Within PET-OMAD-S (machine-learned potential), a GaAl2P2N(100) slab (space group Imm2, #44) (5.4 Å film) is found to have a surface energy γ of 1.13 J/m².
Within PET-MAD-S 1.6 (machine-learned potential), a SnCdTe2(11-20) slab (space group R-3m, #166) (8.7 Å film) is found to have a surface energy γ of 0.18 J/m².
The (11-20) facet of manganese bismuthide (MnBi) (space group P6_3/mmc, #194) (6.3 Å film) was studied in GGA-PBEsol, where its surface energy γ equals 0.95 J/m².
Within r²SCAN, a Sr2Pt2Cd(100) slab (space group Immm, #71) (4.5 Å film) (remark: doubtful: it includes the strain energy of another functional's geometry) is found to have a surface energy γ of 0.70 J/m².